How well do first-principles methods describe Sr2ZrMnO6 (Fm-3m)?

Lattice constant a: calculated: PBE+U 7.997 Å | lab: 7.84 Å (double perovskite)